| formula | symmetry | theory | result |
|---|---|---|---|
| Ti-Rh-Ir-In compound TiRhIrIn | F$\bar{4}$3m, cubic | r2SCAN | occupation n_3d per Ti atom 2.7; band center ε_3d − E$_F$ of occupied Ti states -2.99 eV; occupation n_4d per Rh atom 8.4; band center ε_4d − E$_F$ of occupied Rh states -3.17 eV; occupation n_5d per Ir atom 8.1; band center ε_5d − E$_F$ of occupied Ir states -3.40 eV |
| orthorhombic indium tungstate | - | r2SCAN | occupation n_2p per O atom 4.9; DOS-weighted average of E − E$_{VBM}$ over occupied O 2p states -1.74 eV |
| gallium tin selenide GaSnSe$_3$ | Cmc2$_1$, orthorhombic | r²SCAN+rVV10 | occupation n_4s per Ga atom 1.0; band center ε_4s − E$_F$ of occupied Ga states -7.84 eV; occupation n_4p per Ga atom 1.7; occupation n_5s per Sn atom 1.6; band center ε_5s − E$_F$ of occupied Sn states -6.57 eV; occupation n_5p per Sn atom 1.9 |
| Zr-Cu-Zn compound ZrCu$_2$Zn | P6$_3$/mmc, hexagonal | r2SCAN | occupation n_4d per Zr atom 3.5; band center ε_4d − E$_F$ of occupied Zr states -2.18 eV; occupation n_3d per Cu atom 9.7; band center ε_3d − E$_F$ of occupied Cu states -3.46 eV; occupation n_3d per Zn atom 10; band center ε_3d − E$_F$ of occupied Zn states -7.26 eV |